Computed values

According to ωB97M-V//ωB97X-D3(BJ), the gas-phase EI fragmentation C2F5CH2OH + e⁻ → [CF3CF2CH2O]⁺ (rearrangement ion) + H + 2e⁻ (parent molecule: 2,2,3,3,3-pentafluoro-1-propanol) has a thermochemical threshold energy at 0 K of 12.23 eV.